First-principles data

With DFT (r2SCAN), we obtain for Sn_{Hf}–Sn_{Hf} in m-hafnium dioxide (q = -2) (remark: such values missed their lab check, which had only other elements) a Hf 4f XPS binding energy shift from the pristine host (initial-state approximation, one atom 2.9 Å away from the defect center) of -0.58 eV.
With DFT (r2SCAN), we obtain for Sr on Hf's site in HfZrO4 (Pc) (polar orthorhombic phase, Hf and Zr in alternate (001) planes, charge 0) (remark: such values missed their lab check, which had only other elements; the frozen core may make Hf's shifts 10 to 20% too large) a Hf 4f XPS binding energy shift from the pristine host (initial-state approximation, one atom 3.6 Å away from the defect center) of -0.12 eV and a Hf 4f XPS binding energy shift from the pristine host (initial-state approximation, one atom 3.7 Å away from the defect center) of 0.14 eV.